2H-tantalum disulfide / rev-vdW-DF2 / density of states within about 0.2 eV of the Fermi level 0.789 states/eV per atom
monoclinic Ag-In-Sn compound AgInSn (space group P2/m) / DFT-PBEsol / density of states within about 0.2 eV of the Fermi level 0.362 states/eV per atom / shear modulus (Hill average) 18.61 GPa / Young's modulus (Hill average) 50.81 GPa / Drude plasma energy (mean over directions) 7.087 eV / resistivity times mean free path, ρλ (mean over directions) 10.88 10⁻¹⁶ Ω m² / Poisson's ratio (Hill average) 0.365
SnGe4 (space group Imma) / vdW-DF-cx / density of states within about 0.2 eV of the Fermi level 0.048 states/eV per atom
TiIrAl5 (space group P4/mmm) / HISS (remark: doubtful: the k-mesh, or the interpolation on it, may be too coarse) / density of states within about 0.2 eV of the Fermi level 0.276 states/eV per atom
orthorhombic LaInSiSn (space group Pmmm) / r2SCAN+SOC / density of states within about 0.2 eV of the Fermi level 0.475 states/eV per atom / mean Fermi velocity 7.337 10⁵ m/s
cubic silver germanide Ag3Ge (space group Pm-3m) / LDA (VWN) / density of states within about 0.2 eV of the Fermi level 0.334 states/eV per atom / mean Fermi velocity 9.985 10⁵ m/s
Cd2Ni3Si (space group R-3m), on the lattice of Mg2Ni3Si / DFT-r2SCAN / density of states within about 0.2 eV of the Fermi level 0.379 states/eV per atom
orthorhombic zirconium tantalum silicide ZrTaSi (space group Imma) / DFT-HSE06 / density of states within about 0.2 eV of the Fermi level 0.510 states/eV per atom
C54 titanium disilicide (space group Fddd), uniaxial ε_[100] = +2.4%, ε⊥ = 0 / optB86b-vdW / density of states within about 0.2 eV of the Fermi level 0.373 states/eV per atom
orthorhombic Mn-Ga-Al compound Mn3Ga2Al (space group Cmmm), applied [010]–[001] shear of +4.5% / DFT-r2SCAN / density of states within about 0.2 eV of the Fermi level 0.455 states/eV per atom / spin polarisation near the Fermi level -34.51 % / largest spin moment on one atom 2.995 μB / energy relative to the unstrained cell 8.257 meV/atom / shear stress 4.419 GPa
Nb4C3N (space group P4/mmm) / DFT-r2SCAN / density of states within about 0.2 eV of the Fermi level 0.385 states/eV per atom
TiCrNiAl (space group F-43m), +1.2% uniaxial strain along [001] / AM05+SOC / density of states within about 0.2 eV of the Fermi level 1.830 states/eV per atom / largest spin moment on one atom 1.637 μB / largest orbital moment on one atom, in size 0.020 μB
Ag4Pd4Ge (space group I4/mmm) / WC / density of states within about 0.2 eV of the Fermi level 0.399 states/eV per atom
rhombohedral CdGeN2 (cadmium germanium nitride) (space group R3m) / rVV10 / density of states within about 0.2 eV of the Fermi level 0.143 states/eV per atom
LaAsTe (space group P4/nmm) / DFT-r2SCAN / density of states within about 0.2 eV of the Fermi level 0.333 states/eV per atom
rhombohedral calcium lutetium selenide CaLuSe2 (space group R-3m) / DFT-r2SCAN / density of states within about 0.2 eV of the Fermi level 0.339 states/eV per atom / mean Fermi velocity 6.784 10⁵ m/s / Drude plasma energy (mean over directions) 4.658 eV / Drude plasma energy (in the basal plane) 4.984 eV / Drude plasma energy (along c) 3.927 eV / resistivity times mean free path, ρλ (mean over directions) 17.77 10⁻¹⁶ Ω m²
tetragonal Cu-Ag-In compound CuAg2In (space group I4/mmm) / r2SCAN+rVV10 / density of states within about 0.2 eV of the Fermi level 0.287 states/eV per atom / mean Fermi velocity 12.32 10⁵ m/s
orthorhombic barium cadmium silver germanide Ba2Cd3AgGe4 (space group C222) / DFT-HSE06 (remark: doubtful) / density of states within about 0.2 eV of the Fermi level 0.171 states/eV per atom
W3MoRu2 (space group Cmmm), on the lattice of Nb3MoRu2 / r2SCAN+SOC / density of states within about 0.2 eV of the Fermi level 0.899 states/eV per atom
D022 VPd3 (space group I4/mmm), +2% biaxial strain in the (001) plane, other dimensions held / DFT-PBEsol / density of states within about 0.2 eV of the Fermi level 0.853 states/eV per atom / mean Fermi velocity 2.821 10⁵ m/s / spin polarisation near the Fermi level 30.73 % / largest spin moment on one atom 0.525 μB / energy relative to the unstrained cell 15.80 meV/atom / mean in-plane stress, positive in tension 8.537 GPa
TaW2CN2 (space group C2), at 5 GPa / DFT-r2SCAN / density of states within about 0.2 eV of the Fermi level 0.306 states/eV per atom
rhombohedral Ga2SeTe2 (space group R-3m), cell parameters taken from Sb2SeTe2 / optPBE-vdW / density of states within about 0.2 eV of the Fermi level 0.668 states/eV per atom
tetragonal Li-Ag-Al compound LiAgAl2 (space group P4/mmm) / DFT (LDA) / density of states within about 0.2 eV of the Fermi level 0.310 states/eV per atom / mean Fermi velocity 7.159 10⁵ m/s
tetragonal Zr-V-W compound ZrVW (space group P4/nmm) / BLYP / density of states within about 0.2 eV of the Fermi level 1.227 states/eV per atom
rhombohedral gold aluminum fluoride AuAlF6 (space group R-3) / DFT-PBEsol (remark: doubtful: a missing or small moment may come from starting with too little spin, or none) / density of states within about 0.2 eV of the Fermi level 1.255 states/eV per atom
ScZrRuFe (space group F-43m), -2.25% biaxial strain in the (001) plane, other dimensions held / LAK / density of states within about 0.2 eV of the Fermi level 0.419 states/eV per atom / mean Fermi velocity 6.374 10⁵ m/s
trigonal Co-Cu-Sn compound CoCuSn2 (space group P-3m1) / TM / density of states within about 0.2 eV of the Fermi level 0.609 states/eV per atom / mean Fermi velocity 5.676 10⁵ m/s
IrPt2Ni (space group Pmmm) / DFT-HSE06 / density of states within about 0.2 eV of the Fermi level 0.419 states/eV per atom / spin polarisation near the Fermi level -22.29 % / largest spin moment on one atom 1.422 μB
orthorhombic Ti-W-Pd compound Ti3WPd2 (space group Cmmm), at 1.5 gigapascals / DFT-r2SCAN / density of states within about 0.2 eV of the Fermi level 0.900 states/eV per atom
tetragonal yttrium niobium germanide YNbGe (space group P4/nmm) / DFT-PBEsol / density of states within about 0.2 eV of the Fermi level 1.069 states/eV per atom / Drude plasma energy (mean over directions) 3.384 eV / Drude plasma energy (in the basal plane) 3.371 eV / Drude plasma energy (along c) 3.408 eV / resistivity times mean free path, ρλ (mean over directions) 11.88 10⁻¹⁶ Ω m² / resistivity times mean free path, ρλ (in the basal plane) 12.52 10⁻¹⁶ Ω m²
tetragonal hafnium tin antimonide Hf2SnSb3 (space group P-4m2) / rev-vdW-DF2 / density of states within about 0.2 eV of the Fermi level 0.368 states/eV per atom
VMoSb4 (space group Cm) / AM05 / density of states within about 0.2 eV of the Fermi level 0.585 states/eV per atom